{"formula": "lithium scandium telluride (LiScTe2)", "sg": "R3m, no. 160", "xc": "r2SCAN meta-GGA", "remark": "doubtful: it includes the strain energy of another functional's geometry", "ΔHf [eV atom⁻¹]": -1.15}